{"formula": "GaInPSb", "sg": "Pm", "case": "(001) biaxial strain, ε = +1.5%", "xc": "SevenNet-0 (machine-learned potential)", "energy relative to the unstrained cell [meV/atom]": 2.701, "mean in-plane stress, positive in tension [GPa]": 1.007}
{"formula": "wurtzite AlSb", "case": "(11-20) biaxial strain, ε = -1.2%", "xc": "GGA-PBE", "energy relative to the unstrained cell [meV/atom]": 2.885, "mean in-plane stress, positive in tension [GPa]": -1.255}
{"formula": "cubic diamond (C)", "case": "under uniaxial strain of +3% in the [001] direction", "xc": "GGA-PBE", "energy relative to the unstrained cell [meV/atom]": 15.89, "uniaxial stress, positive in tension [GPa]": 29.99}
{"formula": "InGaAlP3 (indium gallium aluminum phosphide)", "sg": "P3m1", "case": "(0001) biaxial strain, ε = +2%", "xc": "PET-OMat-S (machine-learned potential)", "energy relative to the unstrained cell [meV/atom]": 8.307, "mean in-plane stress, positive in tension [GPa]": 2.856}
{"formula": "TiSiC2", "sg": "P3m1", "case": "under uniaxial strain of -1% in the [0001] direction", "xc": "GGA-PBE", "energy relative to the unstrained cell [meV/atom]": 0.529, "uniaxial stress, positive in tension [GPa]": -1.454}
{"formula": "Sn2K2AsSb", "sg": "P3m1", "case": "+2% [1-100] uniaxial strain, lateral dimensions fixed", "xc": "PET-OMAD-S+D3(BJ) (machine-learned potential)", "energy relative to the unstrained cell [meV/atom]": 1.857, "uniaxial stress, positive in tension [GPa]": 0.950}
{"formula": "TiWSi4 (titanium tungsten silicide)", "sg": "F222", "case": "(001) plane strained biaxially by +1.6%, remaining dimensions unchanged", "xc": "PET-OMAD-S (machine-learned potential)", "energy relative to the unstrained cell [meV/atom]": 8.082, "mean in-plane stress, positive in tension [GPa]": 5.705}
{"formula": "CoCu intermetallic", "sg": "P3m1", "case": "(0001) biaxial strain, ε = -1.5%", "xc": "MEAM (force field)", "energy relative to the unstrained cell [meV/atom]": 5.315, "mean in-plane stress, positive in tension [GPa]": -5.112}
{"formula": "PtNi3AuZn3 intermetallic", "sg": "P-4m2", "case": "(100) plane strained biaxially by +1.6%, remaining dimensions unchanged", "xc": "GGA-PBE", "energy relative to the unstrained cell [meV/atom]": 6.635, "mean in-plane stress, positive in tension [GPa]": 4.934}
{"formula": "Pb7SeTe6", "sg": "C2/m", "case": "(001) plane strained biaxially by +1.6%, remaining dimensions unchanged", "xc": "PET-OMat-S (machine-learned potential)", "energy relative to the unstrained cell [meV/atom]": 4.686, "mean in-plane stress, positive in tension [GPa]": 1.342}
{"formula": "ZnHgSSe", "sg": "P3m1", "case": "(11-20) biaxial strain, ε = -0.5%", "xc": "GGA-PBEsol", "energy relative to the unstrained cell [meV/atom]": 0.379, "mean in-plane stress, positive in tension [GPa]": -0.455}
{"formula": "Ga8As5Sb3", "sg": "Cm", "case": "under uniaxial strain of +1% in the [001] direction", "xc": "PET-OMAD-S (machine-learned potential)", "energy relative to the unstrained cell [meV/atom]": 0.648, "uniaxial stress, positive in tension [GPa]": 0.842}
{"formula": "LaHg2 intermetallic", "sg": "P6/mmm", "case": "(0001) plane strained biaxially by -3%, remaining dimensions unchanged", "xc": "PET-OMat-S (machine-learned potential)", "energy relative to the unstrained cell [meV/atom]": 24.20, "mean in-plane stress, positive in tension [GPa]": -5.211}
{"formula": "CoPtNi2Si4 (cobalt platinum nickel silicide)", "sg": "Pm", "case": "(001) plane strained biaxially by +2%, remaining dimensions unchanged", "xc": "SevenNet-l3i5 (machine-learned potential)", "energy relative to the unstrained cell [meV/atom]": 11.22, "mean in-plane stress, positive in tension [GPa]": 6.690}
{"formula": "In2GaAlSb4", "sg": "Cm", "case": "+1.5% biaxial strain in the (001) plane", "xc": "GGA-PBE", "energy relative to the unstrained cell [meV/atom]": 3.227, "mean in-plane stress, positive in tension [GPa]": 1.045}
{"formula": "Ni3PdGeSi3", "sg": "Pm", "case": "(100) plane strained biaxially by -2.25%, remaining dimensions unchanged", "xc": "PET-OMat-S (machine-learned potential)", "energy relative to the unstrained cell [meV/atom]": 13.86, "mean in-plane stress, positive in tension [GPa]": -7.910}
{"formula": "lithium niobite (NbLiO2)", "case": "(11-20) biaxial strain, ε = +1%", "xc": "GGA-PBEsol", "energy relative to the unstrained cell [meV/atom]": 1.764, "mean in-plane stress, positive in tension [GPa]": 3.473}
{"formula": "ScInSe3", "sg": "I-4m2", "case": "+3% biaxial strain in the (001) plane, other dimensions held", "xc": "PET-OMAD-S (machine-learned potential)", "energy relative to the unstrained cell [meV/atom]": 17.54, "mean in-plane stress, positive in tension [GPa]": 3.360}
{"formula": "CoPt3Ni2Cu6", "sg": "Pmm2", "case": "+2.4% biaxial strain in the (100) plane", "xc": "GGA-PBEsol", "remark": "doubtful", "energy relative to the unstrained cell [meV/atom]": 13.58}
{"formula": "MgZnO2 (magnesium zinc oxide)", "sg": "P-6m2", "case": "under uniaxial strain of +0.8% in the [0001] direction", "xc": "rigid-ion Morse (force field)", "energy relative to the unstrained cell [meV/atom]": 0.448, "uniaxial stress, positive in tension [GPa]": 1.602}
{"formula": "HfZrSn2Se8 (hafnium zirconium tin selenide)", "case": "two-dimensional structure, uniaxially strained in-plane by +2.4%, normal to a shortest lattice vector, remaining dimensions unchanged", "xc": "MACE-MPA-0 (machine-learned potential)", "energy relative to the unstrained cell [meV/atom]": 3.785, "uniaxial stress, positive in tension [N/m]": 1.139}
{"formula": "ZrNiSi2 (zirconium nickel silicide)", "sg": "Pmn2_1", "case": "(010) biaxial strain, ε = -1%", "xc": "MACE-MPA-0 (machine-learned potential)", "energy relative to the unstrained cell [meV/atom]": 2.052, "mean in-plane stress, positive in tension [GPa]": -2.322}
{"formula": "GaS", "case": "sheet, +0.8% uniaxial strain in its plane, at right angles to a shortest lattice vector", "xc": "revPBE+D3(BJ)", "energy relative to the unstrained cell [meV/atom]": 0.411, "uniaxial stress, positive in tension [N/m]": 0.644}
{"formula": "HfPtSe4 (hafnium platinum selenide)", "sg": "P2/m", "case": "under uniaxial strain of +1.5% in the [001] direction", "xc": "PBE+D3(BJ)", "energy relative to the unstrained cell [meV/atom]": 0.994, "uniaxial stress, positive in tension [GPa]": 1.030}
{"formula": "AuTeI", "sg": "P2_1/c", "case": "(010) biaxial strain, ε = +3%", "xc": "r2SCAN+rVV10", "remark": "doubtful: it includes the strain energy of another functional's geometry", "energy relative to the unstrained cell [meV/atom]": 4.490}
{"formula": "ZnCdSi2O6", "sg": "R3", "case": "(0001) biaxial strain, ε = +1.5%", "xc": "r²SCAN", "energy relative to the unstrained cell [meV/atom]": 6.517, "mean in-plane stress, positive in tension [GPa]": 7.297}
{"formula": "Ge2Si3", "sg": "C2/m", "case": "+2.4% biaxial strain in the (001) plane, other dimensions held", "xc": "Tersoff (force field)", "energy relative to the unstrained cell [meV/atom]": 14.91, "mean in-plane stress, positive in tension [GPa]": 4.498}
{"formula": "Ga3AlN4 (gallium aluminum nitride)", "sg": "Pm", "case": "(001) plane strained biaxially by -2.25%, remaining dimensions unchanged", "xc": "PET-MAD-S 1.6 (machine-learned potential)", "energy relative to the unstrained cell [meV/atom]": 17.23, "mean in-plane stress, positive in tension [GPa]": -11.50}
{"formula": "delafossite CuInO2", "sg": "R-3m", "case": "+1% biaxial strain in the (10-10) plane, other dimensions held", "xc": "PET-OMat-S (machine-learned potential)", "energy relative to the unstrained cell [meV/atom]": 2.760, "mean in-plane stress, positive in tension [GPa]": 3.047}
{"formula": "Ti2CN", "sg": "R-3m", "case": "(0001) plane strained biaxially by +2.25%, remaining dimensions unchanged", "xc": "GFN1-xTB (tight binding)", "energy relative to the unstrained cell [meV/atom]": 17.70, "mean in-plane stress, positive in tension [GPa]": 11.86}
{"formula": "SnZrN2Cl2", "case": "two-dimensional structure, isotropic in-plane strain of +2%", "xc": "CHGNet 0.3.0 (machine-learned potential)", "energy relative to the unstrained cell [meV/atom]": 5.793, "mean in-plane stress, positive in tension [N/m]": 2.372}
{"formula": "CaMgZn4As4", "sg": "P2/m", "case": "+0.75% shear strain between [100] and [010]", "xc": "PET-MAD-S 1.6+D3(BJ) (machine-learned potential)", "energy relative to the unstrained cell [meV/atom]": 0.092, "shear stress [GPa]": 0.177}